ordered HgSe0.2Te0.8 [#82] by LDA → mean atomic volume 31.5 Å^3/atom
Cs2Sb [Pnma], neutral Sb vacancy (11-fold site), 48-atom cell by GGA-PBEsol (remark: doubtful) → cell spin magnetic moment 0.500 Bohr magnetons
Ca2ZrPt3Ge4 [P-4m2], As substituting for Ge (site 2 of 3), 25% As by TPSS → near-Fermi-level density of states (DOS, window half-width ≈ 0.4 eV) 0.430 states/eV per atom
LaYIrZn [F-43m], Lu substituting for La, 1 in 8 by GGA-PBEsol → energy of substitution -0.55 eV
Ge2NiPtTi2 [#115], neutral Ge antisite on the Ni site (Ge_Ni), 24-atom host supercell by r²SCAN (remark: doubtful: the moment doesn't fit the electron count, so bands are partly filled on this k-mesh) → cell spin magnetic moment 3.364 Bohr magnetons, max. atomic spin moment m_s 0.537 Bohr magnetons
ZnSnPAs [I212121], Au substituting for Zn, 1 in 8 by r²SCAN → cell length a 5.727 Å, b lattice parameter 5.756 Å, cell length c 11.65 Å, average of the 4 shortest interatomic distances from the doping site 2.472 Å, volume change per atom 0.452 %
Ni12Pt2Si7 [#174], neutral missing Si atom (v_Si) (site 1 of 3), 42 atoms per supercell, pure elements as reference by MACE-MPA-0 (machine-learned potential) → formation enthalpy 2.58 eV
AuSi3V12 [#47], Fe-for-vanadium substitution (Fe_V) (site 4 of 5), 1 of 24 replaced by HSE06 (remark: doubtful: it includes the strain energy of another functional's geometry) → energy of substitution 1.58 eV